Formula & Case & Method & Remark & Result \\
\hline
amorphous InGaZnO4 of low density (5.24 g/cm³) & In atom (bonded to 5 O; 3.67 Å from the defect) at interstitial H (charge +1; as a hydroxyl; nearest metals Zn at 2.4 Å, In at 2.5 Å, In at 2.7 Å, In at 2.7 Å and Zn at 3.6 Å) & LAK on r²SCAN geometries & such values missed their lab check, which had only other elements; a learned potential made the glass & C_Q(¹¹⁵In) 302 MHz \\
amorphous oxide with a metal composition of In:Ga:Zn = 10:1:1 & In atom (bonded to 5 O; 3.30 Å from the defect) at interstitial H (charge +1; as a hydroxyl; nearest metals In at 2.6 Å, In at 2.7 Å, In at 2.7 Å, Ga at 2.9 Å and In at 3.0 Å) & HSE06 on r²SCAN geometries & such values missed their lab check, which had only other elements; a learned potential made the glass & C_Q(¹¹⁵In) -110 MHz \\
a-InZnO (In:Zn = 1:3) & In atom (bonded to 6 O; 3.34 Å from the defect) at an O vacancy holding one H (charge -1; as H on metal; the missing O was bonded to 3 In and 1 Zn; nearest metals In at 1.7 Å, Zn at 2.0 Å, Zn at 2.2 Å, Zn at 2.7 Å and Zn at 3.0 Å) & r²SCAN & such values missed their lab check, which had only other elements; a learned potential made the glass; it may ionize in a larger cell; metals trap two of the electrons, and in HSE06 such forms are almost never as stable as charge +1 & C_Q(¹¹⁵In) 143 MHz; quadrupolar asymmetry parameter η$_{Q}$ 0.85 \\
non-crystalline In$_{2}$O$_{3}$ & In atom (bonded to 5 O; 3.59 Å from the defect) at an O vacancy (charge +2; the missing O was bonded to 4 In; nearest metals In at 2.2 Å, In at 2.3 Å, In at 2.3 Å, In at 2.7 Å and In at 3.6 Å) & HSE06 on r²SCAN geometries & such values missed their lab check, which had only other elements; a learned potential made the glass; includes a lasting rearrangement of the glass & C_Q(¹¹⁵In) -208 MHz \\
amorphous In-Ga-Zn oxide (In:Ga:Zn = 4:1:1) & In atom (bonded to 5 O at 2.00 to 2.63 Å), defect-free, quenched sample 2 & r²SCAN & such values missed their lab check, which had only other elements; a learned potential made the glass & C_Q(¹¹⁵In) 171 MHz; quadrupolar asymmetry parameter η$_{Q}$ 0.23 \\